r2SCAN+rVV10 run on ZrO2:(Y,H) in the polar Pca2₁ phase, 6.25% cation-site Y and 3.12% anion-site H, stress-free, one quasi-random Zr30Y2O62H2 cell finished: H effective coordination number = 3.0, mean bond length around H = 2.160 Å